| crystal | case | functional | remark | result |
|---|---|---|---|---|
| reaction Ir(hfac)(CO)2* → Ir(CO)2* + hfac* on Ir(111) precovered with 5.0 O per nm² | 1.61 nm² cell, hfac: hexafluoroacetylacetonate | harmonic transition-state theory on r2SCAN+rVV10//rev-vdW-DF2 | the same calculation in rev-vdW-DF2 missed its lab check on clean surfaces' barriers; the barrier may be far too high, as the path may not begin at the reactant's lowest pose; DFT didn't follow the whole path; may be too fast, as any rise to the separated fragments isn't counted | log10 of the forward rate constant in s⁻¹ at 200 °C 0.3; log10 of the forward rate constant in s⁻¹ at 300 °C 2.4; log10 of the forward rate constant in s⁻¹ at 400 °C 3.9; base-10 logarithm of the reaction probability per incident gas molecule at 300 °C, if not blocked by the layer 0.0 |
| the reaction Rh(EtCp)(cod)* → Rh(cyclo[CCH2CH2CHCHCH2CH2CH])(EtCp)* + H* on Rh(211) precovered with 11.2 H per nm² | 1.78 nm² cell, cod: 1,5-cyclooctadiene | harmonic transition-state theory on optB88-vdW//rev-vdW-DF2 | the same calculation in rev-vdW-DF2 missed its lab check on clean surfaces' barriers; an adsorbate's ring lies on the surface, and has nearly left its metal; the barrier may be too high, as the path starts above the reactants' lowest state; may be too fast, as any rise to the separated fragments isn't counted | log10 of the forward rate constant in s⁻¹ at 200 °C 4.2; log10 of the forward rate constant in s⁻¹ at 300 °C 5.7; log10 of the forward rate constant in s⁻¹ at 400 °C 6.8 |